Q: What does r²SCAN+rVV10 give for Pb substituting for Al in trigonal ordered Hf₀.₅Ti₁.₅Al (space group P3̄m1) (1 in 12)?
A: The substitution energy is 0.67 eV.

Q: What does r²SCAN+D3(BJ) give for Na substituting for Mg in orthorhombic Mg₂RuH₄ (space group Cmcm) (1 in 16)?
A: The substitution energy is 1.57 eV.

Q: What does MACE-MPA-0 (machine-learned potential) give for N substituting for O (next to 6 Cd) in monoclinic ordered Cd₀.₈Hg₀.₂O (space group C2/m) (1 in 15)?
A: The substitution energy is 4.33 eV.

Q: What does r²SCAN-L give for W substituting for Cr in cubic MoCr₂ (space group Fd3̄m) (1 in 16)?
A: The substitution energy is 0.51 eV.

Task: estimate the DFT-PBEsol result for S substituting for O (2-fold site) in monoclinic K₂H₆CoP₂O₈ (space group C2/m) (1 in 16).
Answer: substitution energy 2.73 eV

Q: What does optPBE-vdW give for Mg substituting for Zn in ZnO2 (space group Pa-3) (1 in 16)?
A: The substitution energy is -3.12 eV.

Q: What does DFT-PBEsol give for Lu substituting for In in chalcopyrite copper indium ditelluride (1 in 8) (remark: doubtful)?
A: The substitution energy is -1.35 eV.

Q: What does DFT-HSE06 give for Mn substituting for Rh in CsCl-type RhIn (space group Pm-3m) (1 in 16)?
A: The substitution energy is 3.59 eV.

Task: estimate the r²SCAN+D3(BJ)-ATM result for Ga substituting for C in B6C (space group R-3m) (1 in 8).
Answer: substitution energy 0.79 eV

Task: estimate the DFT-PBEsol result for Ni substituting for Al (next to 3 P and 1 Sb) in trigonal Ga₃AlP₃Sb (space group P3m1) (1 in 6) (remark: doubtful).
Answer: substitution energy 1.32 eV

Task: estimate the SevenNet-l3i5 (machine-learned potential) result for Cu substituting for Si in cubic PtGaSi (space group F4̄3m) (1 in 8).
Answer: substitution energy 0.22 eV

Q: What does DFT-HSE06 give for N substituting for O in CsZn2BO3Cl2 (space group R32) (1 in 12)?
A: The substitution energy is 4.72 eV.

Task: estimate the r²SCAN+D3(BJ) result for Se substituting for Br in monoclinic CuAs₇PS₇Br (space group P2₁/c) (1 in 4).
Answer: substitution energy 1.90 eV

Task: estimate the DFT-r2SCAN result for Au substituting for Sn in Ti5Sn3 (space group P63/mcm) (1 in 12).
Answer: substitution energy 0.30 eV

Task: estimate the DFT-HSE06 result for La substituting for Ba in hexagonal BaPd₅ (space group P6/mmm) (1 in 6).
Answer: substitution energy -1.56 eV

Q: What does DFT-r2SCAN give for Se substituting for Br (4-fold site) in orthorhombic RbCu₂Br₃ (space group Cmcm) (1 in 12)?
A: The substitution energy is 0.61 eV.

Task: estimate the PET-OMat-S+D3(BJ) (machine-learned potential) result for Cu substituting for Ag in tetragonal AgAl₃As₂Te₂ (space group P4̄m2) (1 in 4).
Answer: substitution energy 0.03 eV

Q: What does DFT-PBEsol give for Bi substituting for Sn (site 4 of 6) in monoclinic ordered Sn₀.₅Ge₀.₂₅Si₀.₂₅ (space group Pm) (1 in 12)?
A: The substitution energy is 0.71 eV.

Task: estimate the DFT-HSE06 result for Zr substituting for La (site 1 of 2) in orthorhombic Ca₃La₃Sn₄ (space group Amm2) (1 in 9).
Answer: substitution energy 1.70 eV

Task: estimate the DFT-r2SCAN result for Mg substituting for Mo in MoAl5 (space group R-3c) (1 in 8).
Answer: substitution energy 2.75 eV

Q: What does DFT-HSE06 give for S substituting for Te in hexagonal Na₃TeH (space group P6₃/mmc) (1 in 6) (remark: doubtful: it includes the strain energy of another functional's geometry)?
A: The substitution energy is 0.29 eV.

Q: What does DFT-PBEsol give for Pd substituting for Fe in Co2FeSi (space group Fm-3m) (1 in 8)?
A: The substitution energy is 0.35 eV.

Q: What does r²SCAN+SOC give for Ga substituting for Zn (site 1 of 2) in monoclinic Ag₆Zn₆Sn (space group C2/m) (1 in 12) (remark: doubtful: it includes the strain energy of another functional's geometry)?
A: The substitution energy is 0.00 eV.

Q: What does DFT-HSE06 give for Se substituting for Be in tetragonal beryllium monoxide (space group P4₂/mnm) (1 in 16)?
A: The substitution energy is 10.75 eV.

Task: estimate the DFT-HSE06 result for Ti substituting for vanadium in cubic FeV₂O₄ (space group Fd3̄m) (1 in 8) (remark: doubtful: it includes the strain energy of another functional's geometry).
Answer: substitution energy -1.04 eV

Task: estimate the DFT-r2SCAN result for Ni substituting for Mo in Mo₂GaC MAX phase (space group P6₃/mmc) (1 in 16).
Answer: substitution energy 0.41 eV

Q: What does PET-MAD-S 1.6 (machine-learned potential) give for Na substituting for Ti (site 2 of 2) in D024 TiPd₃ (1 in 12)?
A: The substitution energy is 1.14 eV.

Q: What does DFT-PBEsol give for Fe substituting for Hg in Cu2HgSiSe4 (space group Pmn21) (1 in 4)?
A: The substitution energy is 0.62 eV.

Task: estimate the r²SCAN+D3(BJ) result for Hg substituting for Ga (site 2 of 2) in monoclinic CaGa₄O₇ (space group C2/c) (1 in 8) (remark: doubtful: it includes the strain energy of another functional's geometry).
Answer: substitution energy 6.43 eV

Q: What does DFT-PBEsol give for Cr substituting for Mo in ZrWMo2S8 (space group P-6m2) (1 in 6) (remark: doubtful: it includes the strain energy of another functional's geometry)?
A: The substitution energy is 0.96 eV.

Q: What does DFT-HSE06 give for Pt substituting for Ni in tetragonal La₂YNi (space group P4mm) (1 in 8) (remark: doubtful: it includes the strain energy of another functional's geometry)?
A: The substitution energy is -2.02 eV.

Q: What does MACE-MPA-0 (machine-learned potential) give for Ca substituting for La in tetragonal LaRu₄B₄ (space group P4₂/n) (1 in 4)?
A: The substitution energy is 0.89 eV.